Computed values

Q: What does r2SCAN+rVV10 give for Pb3InTe4 (space group Pm-3m)?
A: The mean atomic volume is 33 A^3/atom.